Simulation summary

| Crystal | Space group | Case | Theory | Principal component of A(¹⁴N) with the smallest absolute value [MHz] | ¹⁴N A-tensor eigenvalue of intermediate magnitude [MHz] | A(¹⁴N) principal value (largest in magnitude) [MHz] | Core-polarization correction to the ¹⁴N Fermi-contact hyperfine coupling [MHz] |
|---|---|---|---|---|---|---|---|
| wurtzite AlN | P63mc | Mg on Al's site next to a vacancy of Al, charge -1, spin 3/2, about Cs symmetry, nucleus: N with 3 Al at 1.86 to 1.89 Å, 3.49 Å from the atom with the most spin, mean of 2 alike | HSE06 | -1.58 | -1.61 | 33.1 | -11.5 |